r²SCAN+rVV10 predicts that BaY2Se4 in Pnma has a shortest Y–Se bond length of 2.82 Å and a shortest Ba–Se bond length of 3.30 Å. r²SCAN + spin-orbit coupling predicts that n-type conduction in rhombohedral PrZnPO has a Seebeck coefficient at 300 K and a carrier concentration of 1e+18 cm⁻³ of -614 uV/K, a Seebeck coefficient at 300 K and a carrier concentration of 1e+19 cm⁻³ of -416 uV/K, a Seebeck coefficient at 300 K and a carrier concentration of 1e+20 cm⁻³ of -223 uV/K and a Seebeck coefficient at 300 K and a carrier concentration of 1e+21 cm⁻³ of -63 uV/K. r²SCAN + spin-orbit coupling gives electrons in ErSCl in Pmmn a Seebeck coefficient at 900 K and a carrier concentration of 1e+18 cm⁻³ of -760 uV/K, a Seebeck coefficient at 900 K and a carrier concentration of 1e+19 cm⁻³ of -562 uV/K, a Seebeck coefficient at 900 K and a carrier concentration of 1e+20 cm⁻³ of -366 uV/K and a Seebeck coefficient at 900 K and a carrier concentration of 1e+21 cm⁻³ of -183 uV/K. HSE06 + spin-orbit coupling predicts that BeSiP2 in I-42d has a Seebeck coefficient along a at zero doping and T = 900 K of -104 uV/K and an undoped c-axis Seebeck coefficient at 900 K of -122 uV/K.